HSE06 run on tetragonal Cu4Pd5V(101) (P4/mmm), 11.8 Å thick film (remark: doubtful: it includes the strain energy of another functional's geometry) finished: surface energy σ = 1.7 J/m^2